TaAg [Pm-3m] by PBEsol → energy of mixing from Ta and Ag in the Im-3m structure 559.9 meV/atom